Computed values

Compound, Case, Functional, Remark, Result
hydroxylated (010) surface of β-Ga2O3 with terminal and bridging OH densities of 5.8 and 5.8 nm⁻² respectively, "band of the bend of OH bonded to two Ga (mixed with the bend of OH bonded to Ga; the 5th highest in wavenumber of 6 such; 5 modes per cell), cell area 1.4 nm²", r2SCAN+rVV10, not checked against measurements; noisy force constants, "infrared intensity (per cell, field normal to the surface) 27 km/mol"
single Cu adatom on 1.5% biaxially tensile-strained Co(0001), -, RPBE, -, distance to the nearest Co atom (at the easiest hop's saddle) 2.38 Å; height above the clean surface's outermost atom (at the easiest hop's saddle) 1.95 Å; Bader charge (at the easiest hop's saddle) -0.01 e; magnitude of its Hirshfeld spin moment (at the easiest hop's saddle) 0.06 μB
clean (0001)-oriented α-Al2O3 surface, "C atom (bonded to 3 F and C; one of 2 alike) of intact adsorbed hexafluoroacetylacetone (enol), at a coverage of 0.73/nm²", r2SCAN on r2SCAN+rVV10 geometries, "at best metastable, as a reacted form is lower; a bond of the surface opens", Bader charge of C (ground state) 1.76 e; range of the initial-state C 1s shifts over the like atoms (highest less lowest) 0.18 eV
gas-phase dissociative electron attachment e⁻ + SiH2(SMe2) → SiH(SMe2) + H⁻, -, CCSD(T)//ωB97X-D3(BJ), not checked against measurements, thermochemical threshold energy at 0 K 2.52 eV
beta-Si3N4, "silicon on the nitrogen site next to a missing nitrogen atom, at N sites with 3 Si neighbors (average 1.73 Å) and 3 Si neighbors (average 1.74 Å), spin moment 0 μB in the +2 charge state and 1 μB in the +1 charge state, with the +1 charge state in a metastable structure", hybrid DFT (HSE06), such energies were too low in their lab check, vertical emission energy if radiative (electron capture at charge +2) 2.00 eV; vertical photoionization energy (electron release from charge +1) 3.88 eV; vertical emission energy if radiative (hole capture at charge +1) 1.88 eV; vertical photoionization energy (hole release from charge +2) 3.77 eV
AlCl2(ads) on RhAl(110) with Al/Rh termination, -, RPBE//rev-vdW-DF2, the same calculation in rev-vdW-DF2 missed its lab check, "formation energy (against Al(s), HCl(g) and H2(g)) -3.16 eV"
Si(110) surface with all other surface sites capped by H, "reaction SiCl4(g) → SiCl3* + Cl* (dissociative adsorption) at two top atoms that surface each other across a trough (bare Si and bare Si), 1.25 nm² surface cell", r2SCAN+rVV10, -, zero-point correction to the activation barrier (from the adsorbed state) -0.01 eV; zero-point correction to the transition-state energy (relative to the separated reactants) -0.01 eV; zero-point correction to the adsorption energy before reaction 0.01 eV; zero-point correction to the reaction energy (from the separated reactants to the product) 0.04 eV
wurtzite GaN alloyed with In at 8.33% of the cation sites, "(0001) thin film under 0% biaxial strain, one quasirandom Ga44In4N48 supercell", r2SCAN+rVV10, -, effective coordination number of Ga 4.0; mean bond length of Ga 1.948 Å; effective coordination number of In 4.0; mean bond length of In 2.113 Å; effective coordination number of N 3.9; mean bond length of N 1.957 Å
the gas-phase ion-pair formation e⁻ + MoCl3(PMe3)2 → MoCl3(PMe3)⁻ + PMe3⁺ + e⁻, -, B2GP-PLYP-D3(BJ)//ωB97X-D3(BJ), not checked against measurements, thermochemical threshold energy at 0 K 7.24 eV
interstitial H in amorphous InGaZnO4 (cooled at 3 K/ps), "charge +1, as a hydroxyl whose O is bonded to Zn at 2.05 Å, Zn at 2.08 Å, In at 2.34 Å, with the next O 2.37 Å from H", DFT (r2SCAN), a learned potential made the glass; this method's wavenumbers just missed their lab check, harmonic O-H stretch wavenumber 3631 cm-1; O-H bond length 0.973 Å; Bader charge of H 0.58 e
OH-terminated m-ZrO2(-111) (4.5 bridging OH nm⁻²), "C atom (in C6H17N2OZr; bonded to 3 H and C; one of 2 alike) of the adsorbed product of the step O-Zr(NEtMe)3* + H2O → O-Zr(NEtMe)2(OH)* + HNEtMe (earlier: Zr(NEtMe)4 binds at O-H and loses NEtMe as HNEtMe), at a coverage of 0.75/nm²", HSE06 ΔSCF on r2SCAN+rVV10 geometries, "its lab check passed, but had no case like this; the product may have lower forms", "core-level C 1s binding energy (from the vacuum level of the adsorbate-free surface, calibrated to one measured line) 289.78 eV"
"AlN(0001), with three F for every four top Al atoms", "etch step *AlF2 + HCl(g) → *AlF2-Cl + H (on 1 N) (HCl splitting its H-Cl bond), 1.00 nm² cell", RPBE//r2SCAN+rVV10, not checked against measurements; a higher saddle may lie on the way; a lower path may exist; other bonds change too; the polar slab has an unscreened field; the product isn't quite the equation's; the saddle covers only a later part of the step; the saddle covers only part of the step, reverse barrier 0.73 eV